DFT results

r2SCAN+rVV10 gives the reaction MeSO3H → O3SMe* + H* (by O-H scission, opening one of the surface's Si-O bonds; MeSO3H = methanesulfonic acid) on amorphous SiO2 with 4.1 OH/nm² (simulation cell cross-section 1.45 nm²) (remark: one patch of a glass that a learned potential made; the slab has a lower form) a bond distance of the new H-O bond in the final state of 0.97 angstrom and a bond distance of the new O-Si bond in the final state of 1.68 angstrom.